{"compound": "C3Sb5As", "space_group": "R-3m, rhombohedral", "method": "r2SCAN+rVV10", "density [g/cm3]": 5.44, "decomposition energy ΔEd (compound minus competing phases) [meV atom⁻¹]": 50, "cohesive energy Ec [eV atom⁻¹]": 4.42, "total DOS at the Fermi energy [per eV per atom]": 0.11}
{"compound": "MnInO(AsO4)", "space_group": "C2/c", "method": "r2SCAN+U+rVV10", "density [g/cm3]": 5.19, "decomposition energy ΔEd (compound minus competing phases) [meV atom⁻¹]": 24}
{"compound": "V8O19", "space_group": "P1", "method": "DFT (r2SCAN)", "density [g/cm3]": 3.87, "decomposition energy ΔEd (compound minus competing phases) [meV atom⁻¹]": 41, "cohesive energy Ec [eV atom⁻¹]": 5.86}
{"compound": "CoScZrO5", "space_group": "Cc", "method": "r2SCAN+U", "density [g/cm3]": 5.19, "decomposition energy ΔEd (compound minus competing phases) [meV atom⁻¹]": 122}
{"compound": "Mn2CrSbS6", "space_group": "Cm, monoclinic", "method": "r2SCAN+rVV10", "density [g/cm3]": 3.91, "cohesive energy Ec [eV atom⁻¹]": 3.96, "total DOS at the Fermi energy [per eV per atom]": 0.044}
{"compound": "SrYO2", "space_group": "P21/m, monoclinic", "method": "DFT (r2SCAN)", "density [g/cm3]": 4.71, "decomposition energy ΔEd (compound minus competing phases) [meV atom⁻¹]": 144, "cohesive energy Ec [eV atom⁻¹]": 5.93, "total DOS at the Fermi energy [per eV per atom]": 0.14}
{"compound": "RbSrI3", "space_group": "Cmcm, orthorhombic", "method": "DFT (r2SCAN)", "density [g/cm3]": 3.99, "decomposition energy ΔEd (compound minus competing phases) [meV atom⁻¹]": -7, "cohesive energy Ec [eV atom⁻¹]": 3.15}
{"compound": "BiPtO4", "space_group": "P2/c, monoclinic", "method": "r2SCAN+rVV10", "density [g/cm3]": 10.26, "decomposition energy ΔEd (compound minus competing phases) [meV atom⁻¹]": 140, "cohesive energy Ec [eV atom⁻¹]": 4.21, "total DOS at the Fermi energy [per eV per atom]": 0.30}
{"compound": "SrTaCu2As3", "space_group": "C2, monoclinic", "method": "r2SCAN+rVV10", "density [g/cm3]": 6.62, "decomposition energy ΔEd (compound minus competing phases) [meV atom⁻¹]": 100, "cohesive energy Ec [eV atom⁻¹]": 4.51}
{"compound": "PtC", "space_group": "P1, triclinic", "method": "r2SCAN+rVV10", "density [g/cm3]": 14.08, "decomposition energy ΔEd (compound minus competing phases) [meV atom⁻¹]": 71, "cohesive energy Ec [eV atom⁻¹]": 6.85, "total DOS at the Fermi energy [per eV per atom]": 0.86}
{"compound": "CoPdS2", "space_group": "C2, monoclinic", "method": "DFT (r2SCAN)", "density [g/cm3]": 5.27, "cohesive energy Ec [eV atom⁻¹]": 4.12, "total DOS at the Fermi energy [per eV per atom]": 0.175}
{"compound": "TiTaFe4Ge2", "space_group": "P4/mmm, tetragonal", "method": "DFT (r2SCAN)", "density [g/cm3]": 9.81, "decomposition energy ΔEd (compound minus competing phases) [meV atom⁻¹]": 118, "cohesive energy Ec [eV atom⁻¹]": 5.07, "total DOS at the Fermi energy [per eV per atom]": 0.41}
{"compound": "Cu4VO4", "space_group": "C2/m, monoclinic", "method": "r2SCAN+U", "density [g/cm3]": 6.16, "decomposition energy ΔEd (compound minus competing phases) [meV atom⁻¹]": 55}
{"compound": "FeNiIr2", "space_group": "I-4m2, tetragonal", "method": "DFT (r2SCAN)", "density [g/cm3]": 16.08, "decomposition energy ΔEd (compound minus competing phases) [meV atom⁻¹]": 52, "cohesive energy Ec [eV atom⁻¹]": 5.96, "total DOS at the Fermi energy [per eV per atom]": 0.76}
{"compound": "Mg5Ni2O8", "space_group": "P-3m1, trigonal", "method": "DFT (r2SCAN)", "density [g/cm3]": 4.03, "decomposition energy ΔEd (compound minus competing phases) [meV atom⁻¹]": 135, "cohesive energy Ec [eV atom⁻¹]": 4.94}
{"compound": "ScSnSbS5", "space_group": "P21/m, monoclinic", "method": "r2SCAN+rVV10", "density [g/cm3]": 3.93, "decomposition energy ΔEd (compound minus competing phases) [meV atom⁻¹]": 31, "cohesive energy Ec [eV atom⁻¹]": 4.19}